DFT results

We ran LAK on r2SCAN geometries on an H atom (neighbours In at 1.89 Å (which has 5 O), In at 2.20 Å (5 O); nearest O at 2.53 and 2.66 Å) at interstitial H (charge -1; as H on metal; nearest metals In at 1.9 Å, In at 2.2 Å, Ga at 2.8 Å, Zn at 2.9 Å and In at 2.9 Å) in amorphous InGaZnO_x (In/Ga/Zn molar ratio 3/1/1) (remark: such values missed their lab check, which had only other elements; a learned potential made the glass; usually not the lowest form at this charge) and found that its ²H quadrupole coupling constant C_Q is 0.033 MHz and its asymmetry parameter of the nuclear quadrupole interaction is 0.54.
When an H atom (neighbours In at 1.80 Å (which has 4 O), Zn at 2.02 Å (4 O), Zn at 2.21 Å (4 O); nearest O at 2.39 and 2.64 Å) at an O vacancy with one H 3.7 Å away (charge +1; as H on metal; the missing O was bonded to 3 In and 2 Zn; the metals nearest to the vacant site are Zn at 2.2 Å, In at 2.2 Å, In at 2.3 Å, In at 2.5 Å and Zn at 2.5 Å) in amorphous InGaZnO_x (In/Ga/Zn molar ratio 2/1/3) is calculated with LAK on r2SCAN geometries (remark: such values missed their lab check, which had only other elements; a learned potential made the glass), the ²H quadrupole coupling constant C_Q is 0.057 MHz and the asymmetry parameter of the nuclear quadrupole interaction is 0.26.
When an H atom (of a hydroxyl; nearest O at 0.981 and 1.83 Å; its O has Ga at 1.94 Å (which has 5 O), Zn at 2.04 Å (6 O)) at interstitial H (charge -1; as a hydroxyl; nearest metals Ga at 2.4 Å, Zn at 2.6 Å, In at 2.8 Å, Ga at 3.0 Å and Ga at 3.1 Å) in amorphous InGaZnO_x (In/Ga/Zn molar ratio 2/3/1) is calculated with LAK on r2SCAN geometries (remark: such values missed their lab check, which had only other elements; a learned potential made the glass; metals trap two of the electrons, and in HSE06 such forms are almost never as stable as charge +1; includes a lasting rearrangement of the glass), the ²H quadrupole coupling constant C_Q is 0.239 MHz and the asymmetry parameter of the nuclear quadrupole interaction is 0.06.
We ran HSE06 on r2SCAN geometries on an H atom (of a hydroxyl; nearest O at 0.989 and 1.89 Å; its O has Zn at 2.11 Å (which has 5 O), Zn at 2.13 Å (4 O), In at 2.32 Å (5 O)) at interstitial H (charge +1; as a hydroxyl; nearest metals Zn at 2.4 Å, Zn at 2.5 Å, Zn at 2.6 Å, In at 2.7 Å and Zn at 3.0 Å) in a-InZnO (In:Zn = 1:2) (remark: such values missed their lab check, which had only other elements; a learned potential made the glass) and found that its ²H quadrupole coupling constant C_Q is 0.228 MHz and its asymmetry parameter of the nuclear quadrupole interaction is 0.07.
We ran DFT (r2SCAN) on an H atom (neighbours In at 1.92 Å (which has 5 O), In at 1.95 Å (4 O); nearest O at 2.67 and 2.70 Å) at an O vacancy holding one H (charge -1; as H on metal; the missing O was bonded to 3 In; nearest metals In at 1.7 Å, In at 1.9 Å, In at 2.2 Å, In at 3.3 Å and In at 3.7 Å) in a-InZnO (In:Zn = 2:1) (remark: such values missed their lab check, which had only other elements; a learned potential made the glass; it may ionize in a larger cell; metals trap two of the electrons, and in HSE06 such forms are almost never as stable as charge +1) and found that its ²H quadrupole coupling constant C_Q is -0.032 MHz and its asymmetry parameter of the nuclear quadrupole interaction is 0.86.
We ran DFT (r2SCAN) on an H atom (neighbours In at 1.92 Å (which has 4 O), In at 1.97 Å (5 O); nearest O at 2.47 and 2.53 Å) at interstitial H (charge -1; as H on metal; nearest metals In at 1.9 Å, In at 2.0 Å, Zn at 2.5 Å, In at 3.0 Å and In at 3.6 Å) in amorphous InGaZnO_x (In/Ga/Zn molar ratio 10/1/1) (remark: such values missed their lab check, which had only other elements; a learned potential made the glass; usually not the lowest form at this charge) and found that its ²H quadrupole coupling constant C_Q is 0.034 MHz and its asymmetry parameter of the nuclear quadrupole interaction is 0.69.
When an H atom (of a hydroxyl; nearest O at 0.998 and 1.68 Å; its O has Ga at 1.99 Å (which has 5 O), Ga at 1.99 Å (4 O), Ga at 2.03 Å (5 O)) at an O vacancy with two H 4.2 and 7.2 Å away (charge +2; as one H on metal and a hydroxyl; the missing O was bonded to 3 Ga; the metals nearest to the vacant site are Ga at 1.9 Å, Ga at 2.2 Å, Ga at 2.3 Å, Ga at 3.0 Å and Ga at 3.0 Å) in a-InGaO (In:Ga = 1:5) is calculated with LAK on r2SCAN geometries (remark: such values missed their lab check, which had only other elements; a learned potential made the glass), the ²H quadrupole coupling constant C_Q is 0.188 MHz and the asymmetry parameter of the nuclear quadrupole interaction is 0.15.
When an H atom (of a hydroxyl; nearest O at 0.972 and 2.27 Å; its O has In at 2.22 Å (which has 6 O), In at 2.29 Å (5 O), In at 2.40 Å (6 O)) at interstitial H (charge -1; as a hydroxyl; nearest metals Zn at 2.6 Å, In at 2.6 Å, In at 2.7 Å, In at 2.8 Å and In at 2.8 Å) in a-InZnO (In:Zn = 5:1) is calculated with LAK on r2SCAN geometries (remark: such values missed their lab check, which had only other elements; a learned potential made the glass; it may ionize in a larger cell; metals trap two of the electrons, and in HSE06 such forms are almost never as stable as charge +1; includes a lasting rearrangement of the glass), the ²H quadrupole coupling constant C_Q is 0.278 MHz and the asymmetry parameter of the nuclear quadrupole interaction is 0.02.
We ran DFT (r2SCAN) on an H atom (neighbours Ga at 1.86 Å (which has 4 O), In at 1.89 Å (6 O); nearest O at 2.55 and 2.62 Å) at an O vacancy holding one H (charge -1; as H on metal; the missing O was bonded to 2 In and 1 Ga; nearest metals Ga at 1.9 Å, In at 2.1 Å, In at 2.3 Å, In at 3.2 Å and Ga at 3.3 Å) in amorphous In-Ga oxide (In:Ga = 2:1) (remark: such values missed their lab check, which had only other elements; a learned potential made the glass; metals trap two of the electrons, and in HSE06 such forms are almost never as stable as charge +1) and found that its ²H quadrupole coupling constant C_Q is 0.058 MHz and its asymmetry parameter of the nuclear quadrupole interaction is 0.21.
When an H atom (neighbours Ga at 1.63 Å (which has 4 O), In at 1.96 Å (5 O); nearest O at 2.53 and 2.58 Å) at an O vacancy holding one H (charge +1; as H on metal; the missing O was bonded to 1 In, 2 Ga and 1 Zn; nearest metals Ga at 1.8 Å, In at 2.0 Å, Ga at 2.6 Å, Zn at 3.1 Å and Ga at 3.2 Å) in amorphous InGaZnO_x (In/Ga/Zn molar ratio 3/2/1) is calculated with HSE06 on r2SCAN geometries (remark: such values missed their lab check, which had only other elements; a learned potential made the glass), the ²H quadrupole coupling constant C_Q is 0.070 MHz and the asymmetry parameter of the nuclear quadrupole interaction is 0.28.
We ran LAK on r2SCAN geometries on an H atom (of a hydroxyl; nearest O at 1.007 and 1.55 Å; its O has Ga at 1.91 Å (which has 5 O), Ga at 1.95 Å (3 O)) at interstitial H (charge -1; as a hydroxyl; nearest metals Ga at 2.4 Å, Ga at 2.5 Å, Ga at 2.6 Å, Ga at 2.6 Å and Ga at 2.9 Å) in a-GaZnO (Ga:Zn = 5:1) (remark: such values missed their lab check, which had only other elements; a learned potential made the glass; metals trap two of the electrons; includes a lasting rearrangement of the glass) and found that its ²H quadrupole coupling constant C_Q is 0.170 MHz and its asymmetry parameter of the nuclear quadrupole interaction is 0.20.
When an H atom (neighbours Ga at 1.68 Å (which has 4 O), In at 1.92 Å (5 O); nearest O at 2.38 and 2.49 Å; H at 2.04 Å) at an O vacancy holding two H (charge 0; as two H on metals; the missing O was bonded to 1 In and 2 Ga; nearest metals Ga at 2.0 Å, Ga at 2.2 Å, In at 2.3 Å, Ga at 2.8 Å and Ga at 3.5 Å) in a-InGaO (In:Ga = 1:2) is calculated with HSE06 on r2SCAN geometries (remark: such values missed their lab check, which had only other elements; a learned potential made the glass), the ²H quadrupole coupling constant C_Q is 0.073 MHz and the asymmetry parameter of the nuclear quadrupole interaction is 0.21.